- NO3Br (Cmc21): r2SCAN+D4 ΔE$_{f}$ -0.09 eV atom⁻¹
- BeFeF$_{5}$ (C2/c, #15): r2SCAN+U cell volume per atom 12.8 Å³ per atom
- FeCoTlAs$_{2}$ (P4/nmm, #129): r²SCAN cell volume per atom 20.2 Å³ per atom
- Ba$_{3}$InN (C2/m, #12): r2SCAN+rVV10 net spin moment 0.00 μB per atom
- monoclinic BaPtH4 (C2/c): GW (G₀W₀@HSE06) calculated band-gap energy 4.70 eV
- CsPd$_{2}$As$_{2}$ (P4/mmm, #123), spin-unpolarized: r²SCAN cell volume per atom 25.9 Å³ per atom
- cubic antiperovskite Mn$_{3}$ZnC: GGA-PBE cell volume per atom 11.6 Å³ per atom
- MgH$_{2}$ (I4$_{1}$/amd, #141): HSE calculated min. direct gap 5.79 eV
- Zn$_{2}$InCr$_{3}$O$_{8}$ (C2, #5): r²SCAN ΔE$_{f}$ -2.12 eV atom⁻¹
- KIr4B4 (P42/n): r²SCAN crystallographic density D$_{x}$ 12.19 g/cc, energy of cohesion 6.31 eV atom⁻¹, D(E$_{F}$) 0.315 per eV per atom
- Rb$_{2}$NiP$_{2}$ (Cmcm, #63): r²SCAN crystallographic density D$_{x}$ 3.60 g/cc, ΔE vs. competing phases -53 meV atom⁻¹, energy of cohesion 3.15 eV atom⁻¹
- Pb$_{2}$TiO$_{3}$(CO$_{3}$) (R-3, #148): HSE calculated band-gap energy 1.86 eV
- Ni5Al3Si2 (I4/m): GGA-PBE B$_{0}$ 174 GPa
- Li$_{4}$Fe$_{5}$MoO$_{10}$ (P-1, #2): r2SCAN+U calculated min. direct gap 0.97 eV
- RbAg$_{2}$VS$_{4}$ (I-42m, #121): r²SCAN crystallographic density D$_{x}$ 4.14 g/cc, energy of cohesion 3.65 eV atom⁻¹
- Gd$_{2}$PbGe$_{2}$ (P4/mbm, #127): r²SCAN crystallographic density D$_{x}$ 9.06 g/cc, ΔE vs. competing phases -1 meV atom⁻¹, energy of cohesion 4.46 eV atom⁻¹, D(E$_{F}$) 0.33 per eV per atom